{"formula": "GaAs", "case": "barium substitutional on gallium (Ba_{Ga})", "xc": "HSE06", "remark": "spin-orbit coupling matters here, and is left out; not checked against measurements", "transition level above valence band (0/-1) [eV]": 0.61, "transition level below conduction band (0/-1) [eV]": 0.75}